Computed values

ωB97M-V//ωB97X-D3(BJ) run on Zn(SiH₃) + SiH₃ dissociation channel of the isolated Zn(SiH₃)₂ molecule (remark: not checked against measurements) finished: bond dissociation energy at 0 K = 2.89 eV
rev-vdW-DF2 run on surface-bound SiH₃Cl on silicon-terminated NiSi₂(111) (remark: this method missed its lab check on binding energies) finished: harmonic Gibbs free energy of adsorption at 10 Pa and 200 °C = 0.79 eV, harmonic Gibbs free energy of adsorption at 10 Pa and 300 °C = 1.00 eV, harmonic Gibbs free energy of adsorption at 10 Pa and 400 °C = 1.20 eV